{"formula": "Hf2Cr3Mn", "sg": "R-3m", "case": "+2.4% uniaxial strain along [11-20]", "xc": "r2SCAN+rVV10", "mean density of states in a window of roughly ±0.2 eV centred on E_F [states/eV per atom]": 0.578, "energy relative to the unstrained structure [meV/atom]": 5.402, "uniaxial tensile stress (negative in compression) [GPa]": 5.069}
{"formula": "ordered Sn0.2Si0.8", "sg": "C2/m", "xc": "SCAN", "remark": "doubtful: it includes the strain energy of another functional's geometry", "ΔH_f [eV atom⁻¹]": 0.11}
{"formula": "Zr3CoNi2Ga3", "sg": "P-62m", "xc": "DFT (PBEsol)", "lowest optical phonon frequency at Γ (imaginary shown as negative) [cm⁻¹]": 119.2}
{"formula": "Er3Sb2Te", "sg": "P-3m1", "xc": "DFT (PBEsol)", "net magnetization [μB/atom]": 1.29}
{"formula": "CaNiCu2", "sg": "R3m", "xc": "DFT (LDA)", "mean atomic volume [Å3/atom]": 16.4}
{"formula": "rutile SnO2", "sg": "P42/mnm", "case": "+0.8% uniaxial strain along [110]", "xc": "DFT (r2SCAN)", "remark": "without LO-TO splitting", "highest Γ-point phonon frequency [cm⁻¹]": 756, "lab value": "unstrained SnO2 (rutile, P42/mnm): highest zone-centre phonon = 776 cm⁻¹ (single crystal, B2g, Raman)"}
{"formula": "NbCdI4", "sg": "C2/m", "case": "at the lattice parameters of VCdI4", "xc": "DFT (r2SCAN)", "mean density of states in a window of roughly ±0.2 eV centred on E_F [states/eV per atom]": 1.035}
{"formula": "AlGaP2O8", "sg": "C2", "xc": "PBE0", "computed min. direct gap [eV]": 7.707}
{"formula": "Na2CN2", "sg": "C2/m", "xc": "DFT (LDA)", "remark": "doubtful: it includes the strain energy of another functional's geometry", "ΔH_f [eV atom⁻¹]": -0.61}
{"formula": "HfNbCN", "sg": "I4_1md", "xc": "HISS", "mean density of states in a window of roughly ±0.2 eV centred on E_F [states/eV per atom]": 0.217}
{"formula": "hcp Ni", "sg": "P63/mmc", "case": "+3% shear strain between [1-100] and [11-20]", "xc": "HSE12", "lowest optical phonon frequency at Γ (imaginary shown as negative) [cm⁻¹]": 124.4}
{"formula": "LiSn2Cl5", "sg": "P1", "xc": "hybrid DFT (HSE06)", "computed bandgap [eV]": 3.74}
{"formula": "K2CdSiS4", "sg": "C2", "xc": "PET-OMAD-S+D3(BJ) (machine-learned potential)", "bulk elastic modulus [GPa]": 31}
{"formula": "Sr2SbI", "sg": "R-3m", "xc": "WC", "effective mass of electrons [m_0]": 0.39}
{"formula": "Ag2TeI6", "sg": "R-3", "xc": "r2SCAN+D3(BJ)", "lowest optical phonon frequency at Γ (imaginary shown as negative) [cm⁻¹]": 21.71}
{"formula": "In3Ga5Sb8", "sg": "R3m", "xc": "PET-OMAD-S (machine-learned potential)", "remark": "without LO-TO splitting", "highest Γ-point phonon frequency [cm⁻¹]": 210}
{"formula": "Ga4SiO4", "sg": "I-4", "xc": "DFT (PBEsol)", "effective mass of electrons [m_0]": 0.17}
{"formula": "Ba2HgGe", "sg": "Fm-3m", "xc": "PET-OMAD-S (machine-learned potential)", "Hill-averaged shear modulus G_H [GPa]": 18.44, "polycrystalline Young's modulus (Hill) [GPa]": 46.12, "elastic modulus C11 [GPa]": 55.08, "elastic modulus C12 [GPa]": 18.71, "elastic modulus C44 [GPa]": 18.60, "Hill-averaged Poisson ratio": 0.251}
{"formula": "La6FeRuBi2", "sg": "R3m", "xc": "hybrid DFT (HSE06)", "ΔH_f [eV atom⁻¹]": -0.43}
{"formula": "ordered Si0.5Ge0.5", "sg": "R-3m", "case": "-1.5% (0001) biaxial strain", "xc": "DFT (r2SCAN)", "energy relative to the unstrained structure [meV/atom]": 6.727, "average in-plane stress (tensile positive) [GPa]": -3.312}
{"formula": "SnSi4Ge2C", "sg": "Cm", "case": "-3% (001) biaxial strain", "xc": "DFT (PBEsol)", "remark": "doubtful", "lowest optical phonon frequency at Γ (imaginary shown as negative) [cm⁻¹]": 49.63}
{"formula": "NbIrTiAl", "sg": "F-43m", "xc": "PBEsol+DMFT", "remark": "not the ground state", "max. long-lived d moment (PM state) [μ_B]": 1.091, "largest equal-time local magnetic moment of any d shell [μ_B]": 1.893, "quasiparticle mass enhancement 1/Z": 1.884}
{"formula": "ScIn3O6", "sg": "R3", "xc": "DD-RSH-CAM", "computed min. direct gap [eV]": 4.918}
{"formula": "In3Te4", "sg": "R-3m", "case": "under biaxial strain of +1% in the (0001) plane, other dimensions fixed", "xc": "r2SCAN+D3(BJ)", "remark": "without LO-TO splitting", "highest Γ-point phonon frequency [cm⁻¹]": 155}
{"formula": "rhombohedral Sb2Te3", "sg": "R-3m", "case": "-0.8% [1-100] uniaxial strain", "xc": "HSE06+D3(BJ)", "computed bandgap [eV]": 0.15, "lab value": "unstrained Sb2Te3 (rhombohedral, R-3m): band gap = 0.3 eV"}
{"formula": "Al6AsPS4", "sg": "C2/m", "case": "at the lattice parameters of Sc6AsPS4", "xc": "DFT (r2SCAN)", "remark": "without LO-TO splitting", "highest Γ-point phonon frequency [cm⁻¹]": 338}
{"formula": "InGaSTe", "sg": "Pm", "case": "+1% (001) biaxial strain", "xc": "DFT (LDA)", "mean atomic volume [Å3/atom]": 25.7}
{"formula": "Nb5Sn", "sg": "P2/m", "xc": "DFT (r2SCAN)", "computed bandgap [eV]": 0.00}
{"formula": "InGaSTe2", "sg": "Cc", "xc": "hybrid DFT (HSE06)", "computed bandgap [eV]": 2.14}
{"formula": "Ag2HgSiTeSe3", "sg": "Pmn2_1", "xc": "DFT (r2SCAN)", "computed bandgap [eV]": 0.24}
{"formula": "GaAl2B2N5", "sg": "Imm2", "xc": "DFT (r2SCAN)", "ΔH_f [eV atom⁻¹]": -1.02}
{"formula": "Sr4MgCdP2As2", "sg": "Pm", "xc": "DFT (LDA)", "mean atomic volume [Å3/atom]": 26.6}